Computed values

Formula & Symmetry & Method & Result \\
\hline
Rb₂N₂Te & No. 15 & r²SCAN+rVV10 & atomic volume 30.8 Å3/atom \\
Ba4Sb4Se11 & Pnnm & DFT-HSE06 & computed smallest direct band-gap energy Eg,dir 1.70 eV; computed SOC-corrected band gap 1.63 eV; computed minimum vertical band gap in the presence of SOC 1.63 eV \\
C₃₀H₄₆ & No. 2 & r²SCAN+rVV10 & ⟨V_Bader⟩(C) 8.3 Å3; ⟨V_Bader⟩(H) 6.8 Å3 \\
Hf₃Zr₂Pt₂ & No. 12 & DFT-r2SCAN & ⟨V_Bader⟩(Hf) 18.5 Å3; ⟨V_Bader⟩(Zr) 18.1 Å3; ⟨V_Bader⟩(Pt) 27.6 Å3 \\
RbK₂AsBr₆ & No. 146 & r²SCAN+rVV10 & atomic volume 36.4 Å3/atom \\
TlNpH₂Br₈ & No. 2 & r²SCAN+rVV10 & DOS effective mass md* of the conduction band 13 m_e; effective density of states in the conduction band at room temperature 1.1e+21 cm⁻³; energy of the next same-spin conduction band above the lowest conduction band 0.02 eV; mh* 18 m_e; density of states effective mass of holes 9.0 m_e; 300 K effective density of valence-band states NV 6.8e+20 cm⁻³ \\
BaCaMg₂Pd & No. 123 & DFT-r2SCAN & R(450 nm) 44 %; R(550 nm) 48 %; R(633 nm) 50 %; R(650 nm) 50 % \\
Y₂RhIn₈ & No. 123 & DFT-r2SCAN & In 5p electron count per atom (filled states) 2.0; barycentre of the filled part of the In 5p band referenced to the Fermi energy -3.31 eV \\
Mg2AgSn & P4/mmm & DFT-r2SCAN & absorption cross section per particle volume (C_abs/V) for a small sphere immersed in water, 400 to 700 nm 10 μm²/μm³; absorption cross section per particle volume (C_abs/V) for a small sphere immersed in water, 700 to 1350 nm 4.5 μm²/μm³ \\
ScAuSn & No. 186 & DFT-HSE06 & computed bandgap energy 0.00 eV \\
OsBr₅ & No. 2 & r²SCAN+rVV10 & DOS effective mass md* of the conduction band 8.2 m_e; effective density of states in the conduction band at room temperature 5.8e+20 cm⁻³; energy of the next same-spin conduction band above the lowest conduction band 0.00 eV; mh* 3.1 m_e; density of states effective mass of holes 5.0 m_e; 300 K effective density of valence-band states NV 2.8e+20 cm⁻³ \\
CsCl-type PdAl & - & DFT-r2SCAN & plasma energy 8.32 eV; RMS Fermi velocity 11.3 ×10⁵ m/s; ρλ 8.13 ×10⁻¹⁶ Ω m² \\